| compound | space group | theory | result |
|---|---|---|---|
| MgGaAlTe<sub>4</sub> | I-4, tetragonal | r²SCAN+rVV10 | 1D u<sub>rms</sub>(Mg) at 0 K 0.063 angstrom; 1D u<sub>rms</sub>(Ga) at 0 K 0.046 angstrom; 1D u<sub>rms</sub>(Al) at 0 K 0.055 angstrom; 1D u<sub>rms</sub>(Te) at 0 K 0.042 angstrom |
| Cs2P2S6 | Immm | r²SCAN+rVV10 | 1D u<sub>rms</sub>(Cs) at 0 K 0.050 angstrom; 1D u<sub>rms</sub>(P) at 0 K 0.054 angstrom; 1D u<sub>rms</sub>(S) at 0 K 0.064 angstrom |
| PrP<sub>5</sub> | P2<sub>1</sub>/m, monoclinic | r2SCAN meta-GGA | 1D u<sub>rms</sub>(Pr) at 0 K 0.036 angstrom; 1D u<sub>rms</sub>(P) at 0 K 0.051 angstrom |
| BaAl(BO<sub>3</sub>)F<sub>2</sub> | P-62c, hexagonal | r2SCAN meta-GGA | 1D u<sub>rms</sub>(Ba) at 0 K 0.038 angstrom; 1D u<sub>rms</sub>(Al) at 0 K 0.045 angstrom; 1D u<sub>rms</sub>(B) at 0 K 0.053 angstrom; 1D u<sub>rms</sub>(O) at 0 K 0.057 angstrom; 1D u<sub>rms</sub>(F) at 0 K 0.065 angstrom |
| suolunite (Ca2Si2O5(OH)2·H2O) | Fdd2 | r2SCAN meta-GGA | 1D u<sub>rms</sub>(Ca) at 0 K 0.048 angstrom; 1D u<sub>rms</sub>(H) at 0 K 0.126 angstrom; 1D u<sub>rms</sub>(Si) at 0 K 0.043 angstrom; 1D u<sub>rms</sub>(O) at 0 K 0.062 angstrom |
| Y<sub>6</sub>Pt<sub>13</sub>Al<sub>4</sub> | Im-3m, cubic | r2SCAN meta-GGA | 1D u<sub>rms</sub>(Y) at 0 K 0.039 angstrom; 1D u<sub>rms</sub>(Pt) at 0 K 0.031 angstrom; 1D u<sub>rms</sub>(Al) at 0 K 0.050 angstrom |
| GeSb<sub>2</sub>Te<sub>4</sub> | R3m, rhombohedral | r²SCAN+rVV10 | 1D u<sub>rms</sub>(Ge) at 0 K 0.050 angstrom; 1D u<sub>rms</sub>(Sb) at 0 K 0.045 angstrom; 1D u<sub>rms</sub>(Te) at 0 K 0.042 angstrom |
| AuAlS2 | P63/mmc | r2SCAN meta-GGA | 1D u<sub>rms</sub>(Au) at 0 K 0.040 angstrom; 1D u<sub>rms</sub>(Al) at 0 K 0.051 angstrom; 1D u<sub>rms</sub>(S) at 0 K 0.046 angstrom |
| Ag<sub>2</sub>SiSe<sub>3</sub> | P2<sub>1</sub>/c, monoclinic | r2SCAN meta-GGA | 1D u<sub>rms</sub>(Ag) at 0 K 0.056 angstrom; 1D u<sub>rms</sub>(Si) at 0 K 0.051 angstrom; 1D u<sub>rms</sub>(Se) at 0 K 0.047 angstrom |
| YIr<sub>2</sub>Si<sub>2</sub> | I4/mmm, tetragonal | r2SCAN meta-GGA | 1D u<sub>rms</sub>(Y) at 0 K 0.038 angstrom; 1D u<sub>rms</sub>(Ir) at 0 K 0.027 angstrom; 1D u<sub>rms</sub>(Si) at 0 K 0.043 angstrom |
| InMoO<sub>4</sub> | C2/c, monoclinic | r²SCAN+U | 1D u<sub>rms</sub>(In) at 0 K 0.035 angstrom; 1D u<sub>rms</sub>(Mo) at 0 K 0.032 angstrom; 1D u<sub>rms</sub>(O) at 0 K 0.056 angstrom |
| ScAl<sub>7</sub>N<sub>8</sub> | Cm, monoclinic | r2SCAN meta-GGA | 1D u<sub>rms</sub>(Sc) at 0 K 0.039 angstrom; 1D u<sub>rms</sub>(Al) at 0 K 0.042 angstrom; 1D u<sub>rms</sub>(N) at 0 K 0.049 angstrom |
| BaMgO<sub>2</sub> | P3<sub>1</sub>21, trigonal | r2SCAN meta-GGA | 1D u<sub>rms</sub>(Ba) at 0 K 0.038 angstrom; 1D u<sub>rms</sub>(Mg) at 0 K 0.049 angstrom; 1D u<sub>rms</sub>(O) at 0 K 0.063 angstrom |
| CaMgSn | P4/nmm, tetragonal | r2SCAN meta-GGA | 1D u<sub>rms</sub>(Ca) at 0 K 0.057 angstrom; 1D u<sub>rms</sub>(Mg) at 0 K 0.060 angstrom; 1D u<sub>rms</sub>(Sn) at 0 K 0.040 angstrom |
| Sc<sub>2</sub>InS<sub>4</sub> | Fd-3m, cubic | r2SCAN meta-GGA | 1D u<sub>rms</sub>(Sc) at 0 K 0.050 angstrom; 1D u<sub>rms</sub>(In) at 0 K 0.041 angstrom; 1D u<sub>rms</sub>(S) at 0 K 0.053 angstrom |
| Ba<sub>2</sub>OI<sub>2</sub> | Ibam, orthorhombic | r²SCAN+rVV10 | 1D u<sub>rms</sub>(Ba) at 0 K 0.043 angstrom; 1D u<sub>rms</sub>(O) at 0 K 0.064 angstrom; 1D u<sub>rms</sub>(I) at 0 K 0.048 angstrom |
| Suzuki phase Na<sub>6</sub>MnCl<sub>8</sub> | - | r²SCAN+U | 1D u<sub>rms</sub>(Na) at 0 K 0.073 angstrom; 1D u<sub>rms</sub>(Mn) at 0 K 0.053 angstrom; 1D u<sub>rms</sub>(Cl) at 0 K 0.061 angstrom |
| defect pyrochlore CsFe<sub>2</sub>F<sub>6</sub> | Pnma, orthorhombic | r²SCAN+U | 1D u<sub>rms</sub>(Cs) at 0 K 0.052 angstrom; 1D u<sub>rms</sub>(Fe) at 0 K 0.043 angstrom; 1D u<sub>rms</sub>(F) at 0 K 0.069 angstrom |
| InGa<sub>2</sub>MoO<sub>6</sub> | C2/c, monoclinic | r²SCAN+U | 1D u<sub>rms</sub>(In) at 0 K 0.033 angstrom; 1D u<sub>rms</sub>(Ga) at 0 K 0.036 angstrom; 1D u<sub>rms</sub>(Mo) at 0 K 0.032 angstrom; 1D u<sub>rms</sub>(O) at 0 K 0.054 angstrom |
| Ba2HfVO6 | I4/mmm | r²SCAN+U | 1D u<sub>rms</sub>(Ba) at 0 K 0.034 angstrom; 1D u<sub>rms</sub>(Hf) at 0 K 0.027 angstrom; 1D u<sub>rms</sub>(V) at 0 K 0.037 angstrom; 1D u<sub>rms</sub>(O) at 0 K 0.057 angstrom |
| NiSbAsO<sub>6</sub> | P-31c, trigonal | r²SCAN+U | 1D u<sub>rms</sub>(Ni) at 0 K 0.041 angstrom; 1D u<sub>rms</sub>(Sb) at 0 K 0.029 angstrom; 1D u<sub>rms</sub>(As) at 0 K 0.032 angstrom; 1D u<sub>rms</sub>(O) at 0 K 0.050 angstrom |
| SrRhRuO<sub>6</sub> | P312, trigonal | r2SCAN meta-GGA | 1D u<sub>rms</sub>(Sr) at 0 K 0.043 angstrom; 1D u<sub>rms</sub>(Rh) at 0 K 0.033 angstrom; 1D u<sub>rms</sub>(Ru) at 0 K 0.033 angstrom; 1D u<sub>rms</sub>(O) at 0 K 0.058 angstrom |
| Co<sub>3</sub>MnSe<sub>4</sub> | P-43m, cubic | r2SCAN meta-GGA | 1D u<sub>rms</sub>(Co) at 0 K 0.047 angstrom; 1D u<sub>rms</sub>(Mn) at 0 K 0.045 angstrom; 1D u<sub>rms</sub>(Se) at 0 K 0.044 angstrom |
| CaTiSiO5 | C2/c | r2SCAN meta-GGA | 1D u<sub>rms</sub>(Ca) at 0 K 0.054 angstrom; 1D u<sub>rms</sub>(Ti) at 0 K 0.040 angstrom; 1D u<sub>rms</sub>(Si) at 0 K 0.040 angstrom; 1D u<sub>rms</sub>(O) at 0 K 0.055 angstrom |